First-principles data

MgRa2F6 (space group I4/mmm, tetragonal), (100) surface plane, 8.2 Å slab / r2SCAN+D4+SOC (remark: doubtful: it includes the strain energy of another functional's geometry) / surface energy 0.62 J/m^2
chalcopyrite CuBSe2, (110) surface plane, 7.4 Å slab / WC (remark: doubtful: it includes the strain energy of another functional's geometry) / surface energy 0.39 J/m^2
LaNiAu2 (space group Cmcm), (110) surface, 11.5 Å film / WC (remark: doubtful: it includes the strain energy of another functional's geometry) / surface energy 1.30 J/m^2
ZnCaBa (space group P4/mmm, tetragonal), (110) surface plane, 5.5 Å slab / PBEsol / surface energy 0.47 J/m^2